| Compound | Space group | Case | Functional | Remark | Result |
|---|---|---|---|---|---|
| FrCoBr3 | P63/mmc, #194 | neutral point defect V_Co, supercell size: 30 atoms, reference: pure elements | r2SCAN | - | defect formation energy 3.17 eV |
| SiBiTe3 | - | point defect Sn_Bi in a sheet, x_Sn = 16.7% | sX-LDA | - | theoretical widest gap near the Fermi level 0.875 eV; net spin moment of the cell 1 μB; largest spin moment on one atom 0.192 μB |
| Zr3O | R-3c, #167 | point defect Ga_Zr, 1 of 24 replaced | HSE06 | - | density of states within about 0.4 eV of the Fermi level 0.368 states/eV per atom |
| matlockite-type europium oxychloride | - | point defect H_O, 1 of 8 replaced | PBEsol | - | density of states within about 0.4 eV of the Fermi level 1.903 states/eV per atom; spin polarisation near the Fermi level 100 %; net spin moment of the cell 49 μB; largest spin moment on one atom 6.143 μB |
| Rh5CoAl4 | P4/mmm | - | PBEsol | - | volume 13.0 Å³ per atom |
| La5Ag3 | P4/mmm, #123 | - | PBEsol | - | lowest optical phonon at the zone centre (negative if imaginary) 33.72 cm⁻¹ |
| (010) Zr2IrZn surface | P21/m, #11 | film 4.3 angstroms in thickness | MACE-MPA-0 (machine-learned potential) | - | surface energy 1.54 J/m² |
| GeSiC3 | Cm, #8 | neutral point defect V_C (site 3 of 6), supercell size: 30 atoms, reference: pure elements | PET-MAD-S 1.6 (machine-learned potential) | - | defect formation energy -1.64 eV |
| SrRhCoAs2 | I-4m2 | (100) surface, 5.9 Å film | HSE12 | doubtful: it includes the strain energy of another functional's geometry | surface energy 1.12 J/m² |
| (10-11) SrMg2As2 surface | P-3m1, #164 | film 16.9 angstroms in thickness | HSE06 | - | theoretical band gap 2.03 eV |
| Sr2Ir4ZnSn3 | P-4m2, #115 | neutral point defect V_Sn (4-fold site), calculated in a cell of 30 atoms | LDA | - | density of states within about 0.4 eV of the Fermi level 0.523 states/eV per atom |
| Zr2N | I41/amd | As substituting for N, 1 in 10 | r2SCAN | - | substitution energy 3.83 eV |